Computed values

Crystal & Symmetry & Case & Functional & Cell volume per atom [Å3/atom] \\
\hline
Fe$_{6}$NiPt & P4/mmm & superlattice with 2/2 periodicity & GGA-PBEsol & 11.8 \\